DFT results

Pb2Rh3S2 [C2/m], (001) slab; r²SCAN+rVV10; surface energy σ: 0.41 J m-2
InZn2Zr [P4/mmm]; r2SCAN; ΔE_f: -0.36 eV atom⁻¹
LiVHP2O8 [Pc]; r²SCAN+U (remark: the magnetic order is undecided); max. atomic moment: 0.79 μB; saturation magnetization: 0.09 T; energy advantage of parallel spin alignment over the best alternative arrangement: 0.0 meV per magnetic atom
MoScO4 [Pbcn]; Meep, on r²SCAN+U with the gap of HSE06; wire-grid extinction ratio (ER) at λ = 365 nm: 1.5 dB; pass-axis transmittance of the wire grid at 365 nm: 94 %
FeAl6 [Cmcm]; r2SCAN; ΔE_f: -0.13 eV atom⁻¹
cubic Sc2O3; r²SCAN with independent particles and HSE06's gap, where absorption reaches 1 per μm (remark: 0.55 eV above the gap); absorption onset (α = 1 μm⁻¹): 6.27 eV
Hf2Si [I4/mcm], element: Hf; r²SCAN, harmonic; minimum optical phonon frequency at q = 0 (r2SCAN, imaginary given as negative): 111 cm^-1; highest Γ-point phonon frequency without LO-TO splitting (r2SCAN): 349 cm^-1; r2SCAN frequency of the softest cell-doubling mode (imaginary shown as negative): 83 cm^-1; phonon ω_min (r2SCAN, negative if imaginary, else 0): 0 cm^-1; maximum phonon frequency (r2SCAN): 350 cm^-1; average phonon frequency ⟨ω⟩ calculated with r2SCAN: 192 cm^-1
NiBiO3 [P21/c], (111) slab; r²SCAN+rVV10; surface energy σ: 1.28 J m-2
Zn5TeSe4 [I-4]; r²SCAN+rVV10; volume: 23.5 Å3/atom
Fe20Nb3B6 [Fm-3m]; G0W0 from PBEsol; PBEsol+G0W0 quasiparticle lifetime of electrons 2 eV above the Fermi level: 3.8 fs; hot-electron inelastic scattering length at 2 eV by G0W0 starting from PBEsol: 0.5 nm; hot-electron inelastic scattering length at 5 eV by G0W0 starting from PBEsol: 0.5 nm; hole lifetime at 2 eV (G0W0 on PBEsol): 3.2 fs; hole IMFP at 2 eV from PBEsol-based G0W0: 0.3 nm; PBEsol-based G₀W₀ electron inelastic mean free path ratio (majority over minority spin) at 2 eV: 5.6
BeZnTe2 [P-4m2]; AMSET without the carriers' screening of phonons (r²SCAN's bands fitted to HSE06's, with spin-orbit coupling); n-type Seebeck coefficient S (10¹⁹ cm⁻³, 600 K, AMSET): -259 μV/K; polar optical phonon scattering rate of electrons in the pure crystal at 600 K: 66.9 per ps; Fröhlich scattering fraction for electrons in the impurity-free crystal at 600 K: 95 %; σ (AMSET, n_e = 10¹⁹ cm⁻³, T = 600 K): 77 S/cm
Zr2CAs [P63/mmc]; r²SCAN+rVV10; shear modulus μ: 109 GPa; modulus of elasticity: 270 GPa
In3Hg2Ag3Te8 [P-4]; Boltzmann equation in the hybrid HSE06; lattice thermal conductivity anisotropy ratio κ_max/κ_min at 300 K (BTE, HSE06): 1.13; min. principal κ_L (300 K, BTE, HSE06): 1.15 W/(m·K); average phonon broadening relative to mode frequency at 300 K from the BTE with the HSE06 hybrid functional: 4.90 %; orientation-averaged phonon thermal conductivity at 300 K calculated with the HSE06 hybrid functional: 1.25 W/(m·K)
rhombohedral AlBiO3 [R3c]; HSE06; theoretical band gap: 4.14 eV
Pt5Ni24 [I-43m]; r2SCAN; volume: 11.5 Å3/atom
ZnCu2GeTeS3 [Cm], temperature: 300, mass of: Zn, mass: 200.6; Boltzmann equation in r²SCAN, with Zn's mass set to 200.6; share of κ_lat due to interband phonon tunnelling at 300 K (r2SCAN, Boltzmann equation, mass substitution on one element): 1.69 %; four-phonon contribution to the total scattering rate of heat-carrying phonons at 300 K with one element's mass modified (BTE, r2SCAN): 10.7 %; phonon mean free path at 50% cumulative lattice thermal conductivity at 300 K (BTE, r2SCAN, one element's mass changed): 161.2 nm; BTE-calculated LTC along the a axis at 300 K using r2SCAN with one element assigned a different mass: 5.49 W/(m·K); κ_l,b (300 K, BTE, r2SCAN, mass substitution on one element): 4.53 W/(m·K); phonon thermal conductivity in the c direction at 300 K from the BTE with r2SCAN force constants and one element assigned a different mass: 4.74 W/(m·K)
CaGe3Se4 [Pm]; r2SCAN; electronic part of the relative permittivity at the r²SCAN level: 15.15
GaRhSc2 [Fm-3m], spin-orbit: if heavy; phonons alone in r²SCAN, at 300 K; ρ_ph(300 K): 24.63 μΩ cm; electron MFP at 300 K (r²SCAN, incl. SOC correction if any): 4.6 nm
In2Zn3S6 [P3m1]; r²SCAN+rVV10; ΔE_f: -0.81 eV atom⁻¹
Al3AuY3 [C2/m]; PBEsol; B_0: 78 GPa
Sn3Al2La2 [C2/m]; r²SCAN, Reuss's bound at 300 K; r2SCAN Reuss-averaged bulk modulus at 300 K: 50.7 GPa
BiGaPd5 [P4/mmm]; r2SCAN; net magnetization: 0.00 Bohr magnetons per atom
FeMnBiSrO6 [R3]; r²SCAN+U; maximum longitudinal piezoelectric coefficient d_33: 13.7 pC/N; highest longitudinal piezoelectric stress constant: 2.65 C m⁻²; largest thin-film transverse piezoelectric coefficient e31,f: 1.99 C m⁻²; d_h: 11.0 pC/N; minimum principal piezoelectric strain coefficient for a field along the polar axis: 1.0 pC/N; largest shear component of the piezoelectric tensor d_ij: 25.0 pC/N
beta′-MoO3; r²SCAN+U; density ρ: 4.47 g/cm^3; energy relative to competing phases: -37 meV/atom [experiment: MoO3 (orthorhombic, Pnma): density 4.69 g/cm³]